{"compound": "linnaeite (tricobalt tetrasulfide)", "system": "As_i center", "method": "r2SCAN", "remark": "with one Co atom pushed out of its site", "partial atomic volume of a single added As atom [Å³]": 13.9}